transition-state theory on optB88-vdW//r²SCAN+rVV10 run on amorphous HfO2 with 6.7 OH per nm², reaction Mo(PhEt)2 → Mo(PhEt)* + PhEt (Mo(PhEt)2 = bis(ethylbenzene)molybdenum), 1.19 nm² cell, gas at 10 Pa (remark: not checked against measurements; one patch of a glass that a learned potential made; with estimated vibrations) finished: E_a,des of the gaseous product at 250 °C (Arrhenius) = 0.72 eV, log10(k_des/s⁻¹) of the gaseous product at 250 °C = 8.1
transition-state theory on HSE06-D3(BJ)//r²SCAN+rVV10 run on NH2-terminated α-cristobalite SiO2(101) (4.9 NH2/nm²), reaction N-H* + MoOCl4 → N-MoOCl3* + HCl, 1.63 nm² slab cell, gas phase at 10 Pa (remark: not checked against measurements; the adsorbed by-product has given its proton to another atom; the slab has a lower form; the surface is metastable, as it has a lower form) finished: E_a,des of the gaseous product at 250 °C (Arrhenius) = 0.92 eV, log10(k_des/s⁻¹) of the gaseous product at 250 °C = 7.6